DFT results

Nb7 V1 in I4/mmm by HSE → D(E) averaged from about 0.2 eV below to about 0.2 eV above E$_{F}$ 1.208 states/eV per atom
Au2 Ir1 in I4/mmm by MS2 → D(E) averaged from about 0.2 eV below to about 0.2 eV above E$_{F}$ 1.109 states/eV per atom, average electron speed at the Fermi level 3.231 10⁵ m/s, maximum atom-resolved spin moment 0.005 Bohr magnetons
P1 Ru1 Y1 in P$\bar{6}$2m by r2SCAN+SOC → D(E) averaged from about 0.2 eV below to about 0.2 eV above E$_{F}$ 0.274 states/eV per atom
Ir2 V1 Zn1 in P4/mmm by DFT-LDA → D(E) averaged from about 0.2 eV below to about 0.2 eV above E$_{F}$ 0.733 states/eV per atom, average electron speed at the Fermi level 5.120 10⁵ m/s
InS (indium monosulfide) in Fm$\bar{3}$m by MS-B86bl → D(E) averaged from about 0.2 eV below to about 0.2 eV above E$_{F}$ 0.471 states/eV per atom, average electron speed at the Fermi level 8.001 10⁵ m/s
AlTe (aluminum monotelluride) in Fm$\bar{3}$m, uniaxially strained by +1.5% along [001] by MS-PBEl → D(E) averaged from about 0.2 eV below to about 0.2 eV above E$_{F}$ 0.430 states/eV per atom, average electron speed at the Fermi level 10.06 10⁵ m/s, energy relative to the unstrained structure 1.485 meV/atom, σ (uniaxial, tension positive) 1.399 GPa
Al1 As1 Ga1 N1 in P222$_{1}$, (010) biaxial strain, ε = -1% by r²SCAN (remark: doubtful: the average over energy may be far from the value at the Fermi level itself, and can even change the other way) → D(E) averaged from about 0.2 eV below to about 0.2 eV above E$_{F}$ 0.147 states/eV per atom
Ag1 Bi1 In2 Ni1 Sb1 in C2 by GAM → D(E) averaged from about 0.2 eV below to about 0.2 eV above E$_{F}$ 0.525 states/eV per atom
Hf2 Mo2 V1 in R$\bar{3}$m, uniaxially strained by +2.4% along [11$\bar{2}$0] by AM05 → D(E) averaged from about 0.2 eV below to about 0.2 eV above E$_{F}$ 1.113 states/eV per atom
MgY2Zn in P4/mmm by vdW-DF2 → D(E) averaged from about 0.2 eV below to about 0.2 eV above E$_{F}$ 1.238 states/eV per atom, average electron speed at the Fermi level 2.173 10⁵ m/s, G$_{VRH}$ 21.35 GPa, isotropic Young's modulus in the Voigt–Reuss–Hill (VRH) scheme 55.48 GPa, elastic constant C$_{11}$ 66.08 GPa, elastic constant C$_{12}$ 36.10 GPa
GdSnN in P4/nmm by HSE → D(E) averaged from about 0.2 eV below to about 0.2 eV above E$_{F}$ 0.369 states/eV per atom, spin polarization near E$_{F}$ 40.13 %, maximum atom-resolved spin moment 6.931 Bohr magnetons
N2 Ta1 Zn1 in I4$_{1}$/amd, keeping the MgTaN$_{2}$ lattice by TM → D(E) averaged from about 0.2 eV below to about 0.2 eV above E$_{F}$ 0.229 states/eV per atom